When a single Ni adatom on Cu(111) under 1.5% of biaxial tension is calculated with transition-state theory on r2SCAN+rVV10 (remark: not checked against measurements; only a scale, as the barrier is under 3 kT), the surface-diffusion hop rate per path, lowest-barrier direction, 25 °C is 2.4e+11 s⁻¹, the surface-diffusion hop rate per path, lowest-barrier direction, 100 °C is 3.7e+11 s⁻¹, the surface-diffusion hop rate per path, lowest-barrier direction, 250 °C is 6.2e+11 s⁻¹ and the surface-diffusion hop rate per path, lowest-barrier direction, 400 °C is 8.2e+11 s⁻¹.
We ran transition-state theory on RPBE with r2SCAN+rVV10's prefactor on an isolated Cu atom on Ru(0001) precovered with 1 ML of fcc-site H (remark: the same calculation in r2SCAN+rVV10 missed its lab check on barriers) and found that its surface-diffusion hop rate per path, lowest-barrier direction, 25 °C is 2.1e+08 s⁻¹, its surface-diffusion hop rate per path, lowest-barrier direction, 100 °C is 1.4e+09 s⁻¹, its surface-diffusion hop rate per path, lowest-barrier direction, 250 °C is 1.2e+10 s⁻¹ and its surface-diffusion hop rate per path, lowest-barrier direction, 400 °C is 3.9e+10 s⁻¹.